Computed values

We ran LAK on r2SCAN geometries on an O atom (bonded to 3 In and 1 Ga; 2.79 Å from the defect) at an O vacancy with one H 2.8 Å away (charge -1; as H on metal; the missing O was bonded to 2 In and 2 Ga; the metals nearest to the vacant site are In at 1.8 Å, Ga at 1.9 Å, In at 2.2 Å, Ga at 2.5 Å and Ga at 3.6 Å) in a-InGaO (In:Ga = 2:1) (remark: such values missed their lab check; a learned potential made the glass; metals trap two of the electrons, and in HSE06 such forms are almost never as stable as charge +1; includes a lasting rearrangement of the glass) and found that its NQCC C_Q for ¹⁷O is -2.44 MHz.
We ran r²SCAN on an O atom (bonded to 3 Ga; 3.93 Å from the defect) at interstitial H (charge -1; as H on metal; nearest metals Ga at 1.5 Å, Ga at 2.5 Å, Ga at 2.8 Å, Ga at 2.9 Å and Ga at 2.9 Å) in a-GaZnO (Ga:Zn = 5:1) (remark: such values missed their lab check; a learned potential made the glass; usually not the lowest form at this charge; includes a lasting rearrangement of the glass) and found that its NQCC C_Q for ¹⁷O is 5.30 MHz and its ηQ is 0.40.
When an O atom (bonded to 2 In and 1 Ga; 2.77 Å from the defect) at interstitial H (charge -1; as a hydroxyl; nearest metals Ga at 2.3 Å, Ga at 2.6 Å, Zn at 2.6 Å, Ga at 2.7 Å and In at 2.9 Å) in a-InGaZnO (In:Ga:Zn = 3:2:1) is calculated with HSE06 on r2SCAN geometries (remark: such values missed their lab check; a learned potential made the glass; it may ionize in a larger cell; metals trap two of the electrons, and in HSE06 such forms are almost never as stable as charge +1), the NQCC C_Q for ¹⁷O is 5.06 MHz.
When an O atom (bonded to 1 In and 3 Zn; 3.13 Å from the defect) at an O vacancy (charge 0; the missing O was bonded to 2 In and 2 Zn; nearest metals In at 1.7 Å, Zn at 1.9 Å, Zn at 2.1 Å, In at 2.9 Å and Zn at 3.2 Å) in a-InZnO (In:Zn = 1:5) is calculated with LAK on r2SCAN geometries (remark: such values missed their lab check; a learned potential made the glass; it may ionize in a larger cell), the NQCC C_Q for ¹⁷O is 1.85 MHz.
We ran r²SCAN on an O atom (bonded to 3 Ga; 3.05 Å from the defect) at interstitial H (charge -1; as a hydroxyl; nearest metals Ga at 2.4 Å, Zn at 2.4 Å, Zn at 2.5 Å, Ga at 3.0 Å and Ga at 3.4 Å) in a-GaZnO (Ga:Zn = 2:1) (remark: such values missed their lab check; a learned potential made the glass; metals trap two of the electrons; includes a lasting rearrangement of the glass) and found that its NQCC C_Q for ¹⁷O is 5.90 MHz and its ηQ is 0.56.
When an O atom (bonded to 1 In, 1 Ga and 1 Zn; 3.32 Å from the defect) at an O vacancy with one H 3.4 Å away (charge -1; as H on metal; the missing O was bonded to 2 In, 1 Ga and 1 Zn; the metals nearest to the vacant site are In at 1.9 Å, In at 1.9 Å, In at 2.5 Å, Zn at 2.5 Å and Ga at 3.3 Å) in a-InGaZnO (In:Ga:Zn = 3:1:1) is calculated with HSE06 on r2SCAN geometries (remark: such values missed their lab check; a learned potential made the glass; metals trap two of the electrons, and in HSE06 such forms are almost never as stable as charge +1), the NQCC C_Q for ¹⁷O is 6.05 MHz.
When an O atom (neighbours Zn at 1.92 Å (which has 4 O), In at 2.07 Å (4 O), In at 2.12 Å (6 O), Zn at 2.16 Å (3 O); 2.67 Å from the defect) at an O vacancy with one H 2.2 Å away (charge -1; as H on metal; the missing O was bonded to 1 In, 1 Ga and 2 Zn; the metals nearest to the vacant site are Ga at 1.7 Å, Zn at 1.8 Å, Zn at 2.3 Å, In at 2.4 Å and Zn at 2.9 Å) in amorphous phase of InGaZnO4 (3 K/ps quench) is calculated with r²SCAN (remark: such values missed their lab check; a learned potential made the glass; metals trap two of the electrons, and in HSE06 such forms are almost never as stable as charge +1), the NQCC C_Q for ¹⁷O is -2.78 MHz and the ηQ is 0.65.
When an O atom (bonded to 1 In and 2 Ga; 3.67 Å from the defect) at an O vacancy (charge +2; the missing O was bonded to 3 Ga; nearest metals Ga at 1.8 Å, Ga at 2.0 Å, Ga at 2.3 Å, Ga at 2.5 Å and Ga at 3.2 Å) in a-InGaO (In:Ga = 1:5) is calculated with HSE06 on r2SCAN geometries (remark: such values missed their lab check; a learned potential made the glass; includes a lasting rearrangement of the glass), the NQCC C_Q for ¹⁷O is 4.52 MHz.
We ran LAK on r2SCAN geometries on an O atom (bonded to 2 In and 1 Ga; 3.83 Å from the defect) at interstitial H (charge +1; as a hydroxyl; nearest metals In at 2.4 Å, In at 2.6 Å, In at 2.7 Å, Ga at 2.8 Å and Ga at 2.8 Å) in a-InGaZnO (In:Ga:Zn = 4:1:1) (remark: such values missed their lab check; a learned potential made the glass; includes a lasting rearrangement of the glass) and found that its NQCC C_Q for ¹⁷O is 4.93 MHz.
When an O atom (bonded to 5 In; to 4 In without the defect; 2.58 Å from the defect) at interstitial H (charge -1; as H on metal; nearest metals In at 2.0 Å, In at 2.1 Å, In at 2.8 Å, In at 3.0 Å and Zn at 3.0 Å) in a-InZnO (In:Zn = 2:1) is calculated with LAK on r2SCAN geometries (remark: such values missed their lab check; a learned potential made the glass; usually not the lowest form at this charge; includes a lasting rearrangement of the glass), the NQCC C_Q for ¹⁷O is 1.08 MHz.
When an O atom (bonded to 1 In and 2 Ga; 3.32 Å from the defect) at an O vacancy (charge +2; the missing O was bonded to 3 Ga; nearest metals Ga at 2.2 Å, Ga at 2.6 Å, Ga at 2.6 Å, Ga at 3.1 Å and Ga at 3.2 Å) in a-InGaO (In:Ga = 1:2) is calculated with r²SCAN (remark: such values missed their lab check; a learned potential made the glass; includes a lasting rearrangement of the glass), the NQCC C_Q for ¹⁷O is 5.22 MHz and the ηQ is 0.13.
When an O atom (bonded to 2 In and 2 Zn; 3.72 Å from the defect) at an O vacancy holding one H (charge -1; as H on metal; the missing O was bonded to 4 Zn; nearest metals Zn at 1.6 Å, Zn at 1.6 Å, Zn at 1.8 Å, Zn at 2.1 Å and Zn at 3.3 Å) in a-InZnO (In:Zn = 1:2) is calculated with LAK on r2SCAN geometries (remark: such values missed their lab check; a learned potential made the glass; it may ionize in a larger cell; metals trap two of the electrons, and in HSE06 such forms are almost never as stable as charge +1), the NQCC C_Q for ¹⁷O is -1.31 MHz.
We ran HSE06 on r2SCAN geometries on an O atom (bonded to 1 In and 2 Ga; 3.04 Å from the defect) at an O vacancy holding one H (charge +1; as H on metal; the missing O was bonded to 2 In and 1 Ga; nearest metals In at 1.9 Å, In at 2.1 Å, Ga at 2.8 Å, Zn at 3.3 Å and Ga at 3.4 Å) in a-InGaZnO (In:Ga:Zn = 1:3:2) (remark: such values missed their lab check; a learned potential made the glass) and found that its NQCC C_Q for ¹⁷O is 5.98 MHz.
When an O atom (bonded to 1 In, 1 Ga and 2 Zn; 2.87 Å from the defect) at an O vacancy (charge 0; the missing O was bonded to 2 In and 2 Zn; nearest metals Zn at 1.6 Å, In at 1.9 Å, In at 2.4 Å, Zn at 2.6 Å and Ga at 3.3 Å) in amorphous In-Ga-Zn oxide (In:Ga:Zn = 1:1:2) is calculated with r²SCAN (remark: such values missed their lab check; a learned potential made the glass), the NQCC C_Q for ¹⁷O is -1.80 MHz and the ηQ is 0.48.
We ran LAK on r2SCAN geometries on an O atom (bonded to 1 In and 3 Zn at 1.89 to 2.07 Å) in a-InGaZnO (In:Ga:Zn = 5:1:6) (defect-free, quenched sample 7) (remark: such values missed their lab check; a learned potential made the glass) and found that its NQCC C_Q for ¹⁷O is -1.44 MHz.
When an O atom (bonded to 2 In and 2 Zn; 2.72 Å from the defect) at interstitial H (charge -1; as H on metal; nearest metals Zn at 1.5 Å, Zn at 1.8 Å, Zn at 1.9 Å, Zn at 2.9 Å and Zn at 3.4 Å) in amorphous In-Ga-Zn oxide (In:Ga:Zn = 2:1:3) is calculated with r²SCAN (remark: such values missed their lab check; a learned potential made the glass; usually not the lowest form at this charge; includes a lasting rearrangement of the glass), the NQCC C_Q for ¹⁷O is -1.90 MHz and the ηQ is 0.19.
When an O atom (bonded to 3 Zn; to 4 Zn without the defect; 3.80 Å from the defect) at an O vacancy (charge 0; the missing O was bonded to 4 Zn; nearest metals Zn at 1.5 Å, Zn at 1.8 Å, Zn at 1.9 Å, Zn at 2.5 Å and Zn at 3.3 Å) in a-GaZnO (Ga:Zn = 1:5) is calculated with LAK on r2SCAN geometries (remark: such values missed their lab check; a learned potential made the glass), the NQCC C_Q for ¹⁷O is -1.76 MHz.
We ran LAK on r2SCAN geometries on an O atom (bonded to 4 In at 2.10 to 2.37 Å) in a-InGaO (In:Ga = 3:1) (defect-free, quenched sample 5) (remark: such values missed their lab check; a learned potential made the glass) and found that its NQCC C_Q for ¹⁷O is 2.48 MHz.
When an O atom (bonded to 4 In; 2.58 Å from the defect) at an O vacancy (charge 0; the missing O was bonded to 4 In; nearest metals In at 1.8 Å, In at 1.9 Å, In at 2.2 Å, In at 2.9 Å and In at 3.5 Å) in amorphous-phase In2O3 is calculated with LAK on r2SCAN geometries (remark: such values missed their lab check; a learned potential made the glass; it may ionize in a larger cell), the NQCC C_Q for ¹⁷O is 2.90 MHz.
When an O atom (bonded to 1 In and 2 Zn at 1.86 to 2.10 Å) in a-InGaZnO (In:Ga:Zn = 2:1:2) (defect-free, quenched sample 6) is calculated with LAK on r2SCAN geometries (remark: such values missed their lab check; a learned potential made the glass), the NQCC C_Q for ¹⁷O is 3.02 MHz.
When an O atom (bonded to 1 In, 1 Ga and 1 Zn; 3.06 Å from the defect) at an O vacancy (charge 0; the missing O was bonded to 1 In, 1 Ga and 1 Zn; nearest metals Ga at 1.5 Å, In at 1.8 Å, Zn at 2.5 Å, Ga at 3.3 Å and Ga at 3.5 Å) in a-InGaZnO (In:Ga:Zn = 1:4:1) is calculated with HSE06 on r2SCAN geometries (remark: such values missed their lab check; a learned potential made the glass), the NQCC C_Q for ¹⁷O is 5.61 MHz.
We ran r2SCAN with semicore states on an O atom (bonded to 2 Ga and 2 Zn at 1.87 to 2.19 Å) in a-GaZnO (Ga:Zn = 1:2) (defect-free, quenched sample 3) (remark: such values missed their lab check; a learned potential made the glass) and found that its NQCC C_Q for ¹⁷O is 1.99 MHz.
When an O atom (bonded to 2 In and 1 Ga; 3.54 Å from the defect) at interstitial H (charge +1; as a hydroxyl; nearest metals Ga at 2.4 Å, Ga at 2.5 Å, Ga at 2.5 Å, Ga at 2.6 Å and In at 3.2 Å) in a-InGaO (In:Ga = 1:1) is calculated with LAK on r2SCAN geometries (remark: such values missed their lab check; a learned potential made the glass), the NQCC C_Q for ¹⁷O is 6.62 MHz.
When an O atom (bonded to 2 In and 2 Zn at 1.96 to 2.26 Å) in a-InZnO (In:Zn = 1:3) (defect-free, quenched sample 5) is calculated with r2SCAN with semicore states (remark: such values missed their lab check; a learned potential made the glass; the sign means little, as η is near 1), the NQCC C_Q for ¹⁷O is -2.68 MHz.